| crystal | space group | system | functional | remark | result |
|---|---|---|---|---|---|
| cubic NaCaIrH₆ | No. 216 | - | DFT (LDA) | without LO-TO splitting | top optical phonon 2054 cm-1 |
| CuBrCl | P2/m | - | HSE06+D3(BJ) | - | largest spin moment on one atom 0.646 μB |
| orthorhombic Cd₂Be₂SSe₃ | No. 38 | - | DFT-r2SCAN | - | mean electron mass 0.19 m_e |
| cubic ZrAuCuZn | No. 216 | - | DFT-HSE06 | - | density of states within about 0.2 eV of the Fermi level 0.263 states/eV per atom; mean Fermi velocity 6.352 10⁵ m/s; shear modulus (Hill average) 33.69 GPa; Young's modulus (Hill average) 93.24 GPa; elastic constant C11 155.7 GPa; elastic constant C12 122.7 GPa |
| orthorhombic Cs₂PbBrI₃ | No. 71 | +0.8% biaxial strain parallel to (001) | SevenNet-l3i5+D3(BJ) (machine-learned potential) | - | energy relative to the unstrained cell 0.689 meV/atom; mean in-plane stress, positive in tension 0.269 GPa |
| InBPAs | Pmm2 | - | PET-OMat-S (machine-learned potential) | without LO-TO splitting | top optical phonon 580 cm-1 |
| BaMgAu2V2O8 | P-3 | - | DFT-HSE06 | - | calculated band gap 2.85 eV |
| rhombohedral MoGeO₂ | No. 166 | -3% [11-20] uniaxial strain, lateral dimensions fixed | DFT (LDA) | - | mean Fermi velocity 6.328 10⁵ m/s |
| rhombohedral Ga₂Al₂P₃Sb | No. 160 | - | DFT-r2SCAN | - | volume 22.4 Å³/atom |
| tetragonal YZrBi | No. 129 | - | DFT-PBEsol | - | energy of formation -0.66 eV/atom |
| thortveitite-type YPS | - | -2% biaxial strain parallel to (001) | DFT-PBEsol | - | energy relative to the unstrained cell 6.811 meV/atom; mean in-plane stress, positive in tension -4.255 GPa |
| tetragonal PdAuIn₄ | No. 123 | - | mBEEF | - | energy of formation -0.46 eV/atom |